First-principles data

Calculations on the initial uptake of tricarbonyl(trimethylenemethane)ruthenium after the inhibitor acetic acid (100 Pa; a layer with a one-molecule gap in each cell wherever it stays) on bare Ru(0001) versus amorphous Al2O3 with 7.2 OH per nm² (precursor at 10 Pa) with transition-state theory on optB88-vdW//r2SCAN+rVV10 (no better than guessing on published processes) (remark: r2SCAN+rVV10 missed its lab check on sticking probabilities; first steps on ideal surfaces, not a film's selectivity; one patch of a glass that a learned potential made; the slab has a lower form; this approach missed its lab check on selectivity; uptake on Al2O3 is rough; uptake on Ru(0001) is rough) yield a base-10 logarithm of the uptake rate on Ru(0001) relative to Al2O3 at 350 °C of -3.8.